Calculated properties

crystal; symmetry; method; result
Tl2CuBr4; P4/mmm; r2SCAN; compression modulus 15 GPa
Co2Al2Si; P-3m1; r2SCAN; net magnetic moment μ 0.00 μ_B/atom
Ga3AsTeSe2; Cm; rev-vdW-DF2; volume per atom 26.1 Å3/atom
CaNi2Ge2; I4/mmm; PBEsol; volume per atom 16.1 Å3/atom